{"formula": "alpha-Al2O3", "sg": "R-3c", "case": "interstitial C, charge +3, spin 1/2, about C1 symmetry, nucleus: Al with 6 O at 1.75 to 2.17 Å, 2.43 Å from the atom with the most spin", "xc": "HSE06", "remark": "a lower, rearranged state exists; the isotropic part lacks core polarization", "smallest-magnitude principal value of the ²⁷Al hyperfine tensor [MHz]": 14.5, "intermediate-magnitude principal value of the ²⁷Al hyperfine tensor [MHz]": 15.2, "largest-magnitude principal value of the ²⁷Al hyperfine tensor [MHz]": 19.1}